Computed values

4H-SiC, substitutional Sc on the Si site (Sc_Si), 4H polytype, charge 0, spin 1/2, on the quasi-cubic site of Si, about Cs symmetry, nucleus: C with 4 Si at 1.87 to 1.89 Å, 2.95 Å from the atom with the most spin, mean of 2 alike
functional: HSE06
A_iso(¹³C): 3.01 MHz
axial component b of the carbon-13 hyperfine tensor (A∥ = a + 2b): 2.15 MHz
Voronoi spin population of the atom: 0.016 electrons
atomic s spin population ρs (PAW sphere): 0.001 electrons
p contribution to the site's PAW-sphere spin magnetisation: 0.009 electrons

C in Fd-3m, Y on C's site, charge +2, spin 3/2, about C3v symmetry, nucleus: C with 4 C at 1.52 to 1.55 Å, 2.21 Å from the atom with the most spin, mean of 3 alike
functional: PBEsol on HSE06 geometries
remark: the ground state is unsure
A_iso(¹³C): 7.51 MHz
axial component b of the carbon-13 hyperfine tensor (A∥ = a + 2b): 1.48 MHz
Voronoi spin population of the atom: 0.034 electrons

ordered Hf₀.₅Zr₀.₅O₂ in Pc, Ti–C defect pair (Ti_Hf–C_O), polar orthorhombic phase, Hf and Zr in alternate (001) planes, charge +1, spin 1/2, on the O site with 2 Hf and 1 Zr at a mean 2.11 Å, about C1 symmetry, nucleus: C with 1 O at 1.38 Å, 1 Ti at 2.02 Å, 1 Hf at 2.29 Å and 2 Zr at 2.59 to 2.94 Å, part of the defect and with the most spin
functional: r2SCAN on HSE06 geometries
remark: this charge is never the stable one; in a test radical the isotropic part was over 25% off the all-electron value
A_iso(¹³C): 90.1 MHz
axial component b of the carbon-13 hyperfine tensor (A∥ = a + 2b): 56.4 MHz

alpha-Al₂O₃, Si–C defect pair (Si_Al–C_O), charge +2, spin 1/2, about C1 symmetry, nucleus: C with 1 O at 1.53 Å, 1 Si at 1.87 Å and 2 Al at 2.07 to 2.09 Å, part of the defect and with the most spin
functional: r2SCAN on HSE06 geometries
remark: in a test radical the isotropic part was over 25% off the all-electron value
A_iso(¹³C): 134 MHz
axial component b of the carbon-13 hyperfine tensor (A∥ = a + 2b): 73.5 MHz

alpha-quartz SiO2 in P3221, C on O's site next to S on O's site, charge +1, spin 1/2, about C1 symmetry, nucleus: C with 1 S at 1.76 Å and 2 Si at 1.86 Å, part of the defect and with the most spin
functional: HSE06
A_iso(¹³C): 82.0 MHz
axial component b of the carbon-13 hyperfine tensor (A∥ = a + 2b): 67.9 MHz
Voronoi spin population of the atom: 0.734 electrons
atomic s spin population ρs (PAW sphere): 0.024 electrons
p contribution to the site's PAW-sphere spin magnetisation: 0.374 electrons

c-BN, S–C defect pair (S_N–C_B), charge +1, spin 1/2, about C3v symmetry, nucleus: C with 3 N at 1.46 Å and 1 S at 1.99 Å, part of the defect and with the most spin
functional: DD-PBE0 on HSE06 geometries
A_iso(¹³C): 111 MHz
axial component b of the carbon-13 hyperfine tensor (A∥ = a + 2b): 65.4 MHz
Voronoi spin population of the atom: 0.486 electrons